Relaxed structures from a DFT study of Hf on W's site at the 1/2⟨111⟩ edge dislocation in W (Im-3m)

They can include metastable forms and reference structures, such as a clean host or a free molecule. Learned potentials proposed many of the starting structures, and made any amorphous part.

The defect in the dipole's cell (HfW608), relaxed in PBEsol with the first 428 atoms held:
609
Lattice="39.8148 0 0 0.4843 31.2347 -2.5757 0 0 7.7272" pbc="T T T"
W 19.298 15.622 -1.289
W 0.711 15.689 -1.291
W 3.355 15.82 -1.294
W 16.659 15.759 -1.286
W 6.01 15.929 -1.294
W 14.012 15.882 -1.284
W 8.679 15.984 -1.291
W 11.351 15.967 -1.287
W 0.592 20.234 -1.29
W 3.272 20.339 -1.292
W 16.762 20.297 -1.286
W 5.967 20.417 -1.292
W 11.377 20.444 -1.288
W 14.076 20.389 -1.286
W 8.672 20.455 -1.29
W 0.388 24.712 -1.285
W 3.152 24.807 -1.289
W 16.925 24.777 -1.291
W 5.909 24.88 -1.291
W 8.663 24.918 -1.29
W 11.415 24.911 -1.289
W 14.168 24.861 -1.289
W 37.164 28.962 -1.287
W 40.011 29.091 -1.287
W 3.028 29.21 -1.289
W 17.08 29.177 -1.29
W 5.849 29.31 -1.29
W 14.257 29.289 -1.29
W 8.653 29.368 -1.291
W 11.45 29.361 -1.29
W 5.374 9.097 -0.057
W 7.901 9.272 -0.063
W 0.574 0.068 -0.001
W 17.627 0.074 -0.002
W 3.426 0.197 -0.001
W 14.772 0.211 -0.003
W 6.273 0.311 -0.003
W 11.928 0.324 0
W 9.102 0.365 -0.002
W 26.237 4.12 -0.001
W 29.012 4.095 0
W 31.789 4.123 0.001
W 23.455 4.192 0
W 34.573 4.195 0
W 20.657 4.295 0.002
W 37.372 4.295 -0.003
W 0.37 4.408 -0.006
W 17.84 4.415 0.005
W 3.21 4.536 -0.01
W 14.991 4.553 0.006
W 6.105 4.687 -0.01
W 12.079 4.715 -0.001
W 9.093 4.819 0
W 23.569 8.638 -0.002
W 26.292 8.576 -0.002
W 29.019 8.553 -0.001
W 31.748 8.574 0.001
W 34.474 8.634 0.002
W 20.855 8.729 0.001
W 37.193 8.722 -0.002
W 18.154 8.838 0.008
W 39.901 8.827 -0.008
W 2.76 8.949 -0.023
W 15.489 8.968 0.026
W 10.375 9.293 0.041
W 37.052 13.234 0.002
W 21.007 13.252 -0.003
W 18.364 13.384 -0.001
W 39.701 13.363 0
W 2.523 13.502 -0.004
W 15.731 13.528 0.002
W 5.157 13.643 -0.005
W 7.801 13.742 -0.004
W 13.098 13.666 0.002
W 10.452 13.753 0
W 39.592 17.923 -0.003
W 2.43 18.047 -0.005
W 5.097 18.148 -0.005
W 15.82 18.071 0.002
W 7.779 18.21 -0.003
W 10.468 18.217 0
W 13.151 18.166 0.002
W 39.41 22.452 0.003
W 2.308 22.552 -0.002
W 5.031 22.632 -0.004
W 15.933 22.578 -0.001
W 7.758 22.681 -0.003
W 10.486 22.687 -0.001
W 13.212 22.651 0
W 39.164 26.873 0.003
W 2.158 26.983 0
W 16.072 27.02 -0.002
W 4.952 27.076 -0.002
W 7.733 27.134 -0.003
W 10.508 27.145 -0.002
W 13.285 27.104 -0.001
W 21.919 31.124 0
W 36.119 31.087 -0.002
W 38.972 31.217 -0.001
W 12.895 9.13 0.063
W 7.845 6.914 1.249
W 25.276 1.925 1.288
W 28.078 1.872 1.288
W 30.875 1.887 1.288
W 22.458 2.027 1.288
W 33.685 1.962 1.288
W 36.509 2.071 1.286
W 19.623 2.152 1.289
W 39.346 2.193 1.285
W 2.385 2.325 1.284
W 16.77 2.29 1.288
W 13.895 2.44 1.286
W 5.261 2.468 1.286
W 8.141 2.579 1.282
W 11.014 2.568 1.288
W 28.098 6.325 1.287
W 30.85 6.332 1.288
W 22.591 6.436 1.289
W 25.346 6.362 1.287
W 33.605 6.383 1.288
W 19.829 6.534 1.292
W 36.365 6.465 1.286
W 17.058 6.646 1.3
W 39.13 6.564 1.281
W 2.091 6.674 1.271
W 4.908 6.789 1.259
W 14.248 6.765 1.31
W 11.331 6.902 1.325
W 25.418 10.831 1.284
W 28.12 10.79 1.286
W 30.826 10.796 1.288
W 33.528 10.847 1.29
W 22.728 10.913 1.284
W 36.219 10.936 1.29
W 20.054 11.022 1.287
W 38.894 11.047 1.287
W 17.401 11.149 1.293
W 1.731 11.175 1.279
W 4.355 11.326 1.27
W 14.775 11.3 1.302
W 6.958 11.479 1.267
W 9.565 11.543 1.288
W 12.173 11.461 1.306
W 38.766 15.598 1.287
W 1.592 15.734 1.284
W 17.539 15.714 1.289
W 14.896 15.844 1.292
W 4.239 15.86 1.281
W 12.24 15.945 1.29
W 6.899 15.955 1.283
W 9.57 15.986 1.287
W 1.483 20.271 1.284
W 4.169 20.369 1.283
W 6.868 20.435 1.285
W 12.278 20.431 1.289
W 14.973 20.361 1.29
W 9.574 20.457 1.287
W 1.309 24.746 1.289
W 4.072 24.835 1.286
W 15.086 24.836 1.286
W 6.828 24.898 1.285
W 9.58 24.921 1.286
W 12.332 24.899 1.287
W 38.115 29.006 1.289
W 1.141 29.131 1.288
W 18.025 29.135 1.285
W 3.97 29.246 1.286
W 6.786 29.336 1.285
W 12.383 29.343 1.285
W 15.196 29.255 1.286
W 9.586 29.374 1.285
W 3.644 8.994 2.544
W 6.228 9.16 2.504
W 8.746 9.3 2.54
W 18.579 0.028 2.575
W 1.525 0.112 2.575
W 4.377 0.238 2.574
W 15.724 0.166 2.573
W 7.218 0.338 2.571
W 12.874 0.291 2.574
W 10.042 0.362 2.574
W 27.163 4.106 2.575
W 29.937 4.099 2.576
W 32.716 4.143 2.576
W 24.384 4.164 2.575
W 35.505 4.226 2.575
W 21.591 4.258 2.577
W 38.308 4.331 2.572
W 1.313 4.449 2.568
W 18.781 4.373 2.579
W 15.946 4.505 2.583
W 4.167 4.583 2.566
W 7.089 4.737 2.574
W 13.058 4.661 2.581
W 10.076 4.81 2.566
W 24.476 8.614 2.573
W 27.2 8.563 2.574
W 29.928 8.555 2.576
W 32.656 8.59 2.577
W 21.758 8.696 2.575
W 35.381 8.661 2.577
W 19.052 8.8 2.581
W 38.098 8.755 2.572
W 0.982 8.865 2.564
W 16.375 8.921 2.593
W 13.754 9.07 2.625
W 11.222 9.255 2.642
W 35.28 13.158 2.579
W 19.244 13.339 2.574
W 37.936 13.276 2.577
W 0.766 13.408 2.574
W 16.608 13.479 2.577
W 3.401 13.55 2.571
W 13.976 13.623 2.578
W 6.037 13.683 2.571
W 11.336 13.732 2.577
W 8.685 13.758 2.573
W 0.66 17.966 2.572
W 16.705 18.033 2.577
W 3.317 18.084 2.57
W 14.043 18.138 2.578
W 5.99 18.174 2.571
W 8.675 18.219 2.573
W 11.364 18.205 2.576
W 0.498 22.487 2.577
W 16.838 22.548 2.574
W 3.215 22.581 2.572
W 14.12 22.63 2.576
W 5.939 22.653 2.572
W 8.667 22.688 2.573
W 11.395 22.68 2.575
W 40.102 26.911 2.577
W 3.09 27.016 2.574
W 17.005 26.986 2.572
W 5.88 27.1 2.573
W 8.658 27.144 2.573
W 11.433 27.137 2.574
W 14.212 27.08 2.574
W 37.07 31.13 2.574
W 20.015 31.216 2.575
W 3.022 6.712 3.841
W 5.87 6.835 3.829
W 5.223 11.382 3.842
W 7.826 11.514 3.846
W 26.212 1.9 3.864
W 29.01 1.869 3.864
W 31.81 1.906 3.864
W 23.399 1.989 3.863
W 34.625 1.996 3.863
W 20.57 2.109 3.864
W 37.454 2.111 3.861
W 0.48 2.236 3.86
W 17.724 2.243 3.864
W 3.342 2.372 3.86
W 14.856 2.39 3.862
W 6.223 2.512 3.862
W 11.973 2.532 3.86
W 9.099 2.584 3.859
W 26.263 6.345 3.862
W 29.015 6.322 3.863
W 31.768 6.345 3.864
W 23.51 6.408 3.863
W 34.524 6.407 3.863
W 20.75 6.499 3.866
W 37.286 6.497 3.86
W 0.238 6.599 3.854
W 17.984 6.607 3.872
W 15.193 6.724 3.884
W 8.96 6.919 3.85
W 12.319 6.864 3.899
W 26.318 10.813 3.861
W 29.022 10.786 3.862
W 31.728 10.808 3.864
W 23.624 10.882 3.859
W 34.427 10.874 3.866
W 20.943 10.983 3.861
W 37.113 10.971 3.865
W 18.283 11.105 3.866
W 39.78 11.088 3.86
W 2.609 11.222 3.852
W 15.648 11.246 3.874
W 13.041 11.413 3.883
W 10.437 11.53 3.874
W 39.646 15.643 3.862
W 18.419 15.668 3.863
W 2.473 15.778 3.858
W 15.778 15.802 3.867
W 5.124 15.897 3.857
W 13.127 15.916 3.867
W 7.788 15.974 3.86
W 10.46 15.981 3.864
W 39.518 20.195 3.863
W 2.377 20.306 3.859
W 15.868 20.331 3.865
W 5.068 20.395 3.859
W 7.77 20.447 3.861
W 13.178 20.412 3.865
W 10.476 20.453 3.863
W 39.28 24.678 3.868
W 2.231 24.778 3.863
W 16.005 24.808 3.861
W 4.99 24.859 3.861
W 7.746 24.911 3.861
W 10.498 24.919 3.862
W 13.25 24.882 3.862
W 39.063 29.049 3.864
W 18.971 29.092 3.86
W 2.086 29.171 3.863
W 16.137 29.217 3.861
W 4.91 29.28 3.861
W 13.319 29.319 3.861
W 7.72 29.356 3.861
W 10.518 29.371 3.861
W 16.676 0.12 5.149
W 5.325 0.277 5.149
W 13.822 0.253 5.149
W 8.161 0.356 5.148
W 36.438 4.259 5.149
W 39.246 4.369 5.146
W 2.259 4.491 5.142
W 5.133 4.634 5.141
W 11.078 4.768 5.137
W 25.384 8.593 5.149
W 39.001 8.79 5.146
W 1.873 8.905 5.135
W 4.513 9.043 5.108
W 7.064 9.223 5.073
W 20.125 13.295 5.148
W 1.645 13.455 5.149
W 4.278 13.598 5.146
W 6.918 13.717 5.147
W 38.711 17.879 5.149
W 1.544 18.008 5.147
W 4.206 18.118 5.146
W 6.884 18.195 5.147
W 4.122 22.608 5.147
W 6.848 22.669 5.148
W 17.939 26.949 5.147
W 6.806 27.119 5.148
W 9.583 27.148 5.149
W 15.141 27.052 5.149
W 39.438 0.025 5.15
W 2.475 0.155 5.151
W 10.984 0.347 5.151
W 25.311 4.14 5.151
W 28.088 4.098 5.151
W 30.863 4.108 5.152
W 22.524 4.224 5.152
W 33.644 4.167 5.151
W 19.72 4.334 5.154
W 16.896 4.459 5.158
W 14.028 4.606 5.156
W 8.095 4.783 5.159
W 28.11 8.556 5.15
W 30.838 8.562 5.152
W 33.565 8.611 5.153
W 22.663 8.666 5.15
W 36.287 8.69 5.151
W 19.952 8.763 5.154
W 17.263 8.878 5.163
W 14.616 9.017 5.187
W 12.057 9.2 5.225
W 9.556 9.3 5.156
W 36.167 13.195 5.154
W 38.819 13.319 5.152
W 17.486 13.431 5.151
W 14.854 13.577 5.154
W 12.218 13.703 5.154
W 9.568 13.762 5.15
W 17.589 17.992 5.153
W 14.932 18.106 5.154
W 9.572 18.221 5.15
W 12.259 18.189 5.153
W 1.403 22.52 5.151
W 15.027 22.606 5.151
W 9.577 22.69 5.15
W 12.304 22.668 5.151
W 38.225 26.834 5.155
W 1.223 26.947 5.152
W 4.022 27.047 5.15
W 12.358 27.123 5.15
W 35.168 31.045 5.15
W 20.968 31.17 5.151
W 38.021 31.173 5.15
W 27.145 1.883 6.44
W 29.943 1.875 6.44
W 32.746 1.932 6.439
W 24.338 1.955 6.439
W 35.567 2.032 6.438
W 21.515 2.067 6.44
W 18.675 2.197 6.44
W 38.399 2.151 6.436
W 1.431 2.28 6.436
W 15.814 2.339 6.439
W 4.301 2.42 6.437
W 12.933 2.49 6.436
W 7.182 2.55 6.436
W 10.057 2.582 6.439
W 27.181 6.332 6.438
W 29.933 6.325 6.439
W 24.428 6.383 6.439
W 32.686 6.362 6.44
W 35.444 6.435 6.438
W 21.671 6.467 6.441
W 38.208 6.53 6.435
W 1.163 6.636 6.426
W 18.907 6.569 6.446
W 3.961 6.749 6.413
W 6.849 6.882 6.393
W 27.219 10.799 6.437
W 29.924 10.788 6.439
W 32.629 10.825 6.441
W 21.835 10.947 6.436
W 24.52 10.855 6.435
W 35.324 10.903 6.442
W 38.005 11.008 6.439
W 0.849 11.131 6.433
W 19.167 11.063 6.44
W 16.523 11.196 6.447
W 3.483 11.273 6.424
W 6.089 11.435 6.417
W 8.694 11.537 6.429
W 37.886 15.553 6.44
W 16.128 6.685 6.456
W 13.293 6.811 6.466
W 10.273 6.922 6.451
W 13.906 11.357 6.457
W 11.304 11.501 6.455
W 27.3 19.737 -1.3
W 29.909 19.706 -1.287
W 32.525 19.784 -1.268
W 24.7 19.892 -1.304
W 22.08 20.049 -1.298
W 35.125 19.959 -1.276
W 37.754 20.108 -1.283
W 19.432 20.181 -1.29
W 25.29 24.44 -1.318
W 34.621 24.488 -1.264
W 22.463 24.558 -1.308
W 37.431 24.606 -1.276
W 19.687 24.673 -1.296
W 28.53 28.67 -1.289
W 31.408 28.688 -1.285
W 25.647 28.77 -1.284
W 34.288 28.814 -1.287
W 22.771 28.91 -1.29
W 19.916 29.048 -1.291
W 31.7 24.348 -1.243
W 28.252 24.408 -1.242
W 26.569 22.059 -0.072
W 29.023 13.021 -0.002
W 31.712 13.045 0.001
W 23.664 13.137 -0.005
W 26.337 13.056 -0.004
W 34.391 13.12 0.003
W 26.386 17.548 -0.009
W 29.036 17.477 -0.001
W 31.683 17.515 0.002
W 34.325 17.632 0.002
W 23.748 17.671 -0.007
W 21.114 17.814 -0.002
W 36.956 17.782 0
W 18.473 17.949 0.001
W 29.088 21.97 -0.01
W 23.99 22.231 -0.033
W 34.104 22.186 0.045
W 36.731 22.334 0.017
W 21.339 22.365 -0.016
W 18.644 22.479 -0.004
W 27.473 26.519 0.014
W 30.476 26.457 -0.001
W 24.548 26.65 -0.01
W 33.445 26.593 0.007
W 36.33 26.748 0.007
W 21.691 26.787 -0.009
W 18.873 26.91 -0.005
W 27.608 30.905 0
W 30.435 30.887 0.001
W 24.765 30.999 0.001
W 33.269 30.962 0.001
W 31.568 21.995 0.073
W 26.243 24.406 1.249
W 25.47 15.329 1.281
W 28.135 15.265 1.284
W 30.809 15.262 1.289
W 33.474 15.339 1.291
W 22.819 15.444 1.282
W 36.126 15.46 1.291
W 20.179 15.577 1.286
W 28.173 19.718 1.27
W 30.79 19.712 1.292
W 25.563 19.836 1.27
W 33.391 19.841 1.305
W 22.955 20.002 1.275
W 35.998 20.012 1.298
W 20.316 20.139 1.283
W 38.635 20.152 1.29
W 17.655 20.26 1.288
W 29.436 24.36 1.308
W 32.698 24.393 1.323
W 23.393 24.522 1.264
W 35.566 24.529 1.308
W 20.608 24.635 1.277
W 38.356 24.643 1.295
W 17.845 24.743 1.283
W 26.605 28.736 1.296
W 29.488 28.669 1.289
W 32.365 28.724 1.289
W 23.726 28.863 1.287
W 35.247 28.863 1.288
W 20.865 29.003 1.285
W 27.391 22.015 2.466
W 24.854 22.182 2.524
W 27.232 13.038 2.572
W 29.919 13.024 2.575
W 24.554 13.106 2.571
W 32.607 13.064 2.578
W 21.891 13.212 2.572
W 27.263 17.511 2.567
W 29.914 17.482 2.577
W 32.565 17.547 2.578
W 24.626 17.625 2.568
W 35.203 17.681 2.578
W 21.992 17.766 2.572
W 37.834 17.83 2.575
W 19.355 17.905 2.576
W 29.894 21.945 2.573
W 32.405 22.056 2.641
W 34.969 22.24 2.61
W 22.225 22.323 2.557
W 19.546 22.442 2.568
W 37.621 22.376 2.585
W 28.49 26.475 2.593
W 31.478 26.495 2.572
W 25.512 26.604 2.566
W 34.414 26.649 2.582
W 22.638 26.744 2.565
W 37.278 26.792 2.582
W 19.811 26.87 2.57
W 28.552 30.889 2.577
W 31.378 30.904 2.578
W 25.715 30.96 2.577
W 34.217 31 2.576
W 22.866 31.082 2.577
W 29.05 19.688 3.844
W 26.44 19.796 3.844
W 23.826 19.943 3.846
W 27.225 24.39 3.803
W 24.332 24.487 3.835
W 26.357 15.3 3.857
W 29.026 15.256 3.861
W 31.698 15.283 3.865
W 23.701 15.402 3.858
W 34.36 15.375 3.867
W 21.059 15.532 3.86
W 37.007 15.505 3.866
W 31.656 19.745 3.874
W 34.256 19.9 3.88
W 21.2 20.096 3.857
W 36.874 20.062 3.87
W 18.543 20.221 3.863
W 30.681 24.322 3.885
W 33.671 24.443 3.891
W 21.534 24.596 3.85
W 36.502 24.568 3.879
W 18.765 24.709 3.857
W 27.568 28.696 3.867
W 30.449 28.668 3.869
W 24.684 28.816 3.865
W 33.327 28.766 3.865
W 36.205 28.913 3.865
W 21.817 28.956 3.861
W 28.127 13.027 5.149
W 25.445 13.079 5.147
W 22.777 13.175 5.147
W 28.148 17.489 5.147
W 25.502 17.578 5.142
W 22.87 17.719 5.146
Hf 28.26 22.037 5.078
W 25.682 22.117 5.084
W 23.113 22.276 5.125
W 20.44 22.404 5.142
W 17.743 22.514 5.148
W 26.482 26.56 5.146
W 23.59 26.698 5.142
W 20.749 26.829 5.144
W 30.816 13.03 5.152
W 33.499 13.091 5.154
W 30.802 17.49 5.154
W 33.445 17.588 5.153
W 36.079 17.732 5.153
W 20.235 17.86 5.151
W 30.778 21.933 5.192
W 33.252 22.125 5.211
W 35.853 22.288 5.174
W 38.514 22.415 5.158
W 29.487 26.44 5.155
W 32.468 26.54 5.158
W 35.376 26.7 5.16
W 26.662 30.927 5.152
W 29.494 30.881 5.152
W 32.323 30.928 5.154
W 23.817 31.038 5.153
W 27.246 15.279 6.434
W 29.918 15.256 6.439
W 32.588 15.306 6.442
W 24.586 15.366 6.434
W 35.243 15.417 6.443
W 21.938 15.487 6.435
